DFT results

Calculations on ZrSe in P6_3/mmc, hexagonal with DFT (PBE) yield a lattice constant a of 3.523 Å and a lattice constant c of 7.464 Å. Calculations on a nanosheet of antimony telluride in Pnma, orthorhombic (number of layers: 1) with HSE06@PBE yield a calculated band gap of 1.20 eV. In the lab, bulk Sb2Te3 (phase not stated) shows a band gap of 0.3 eV (thermal gap, slowly crystallized samples; zero gap also reported).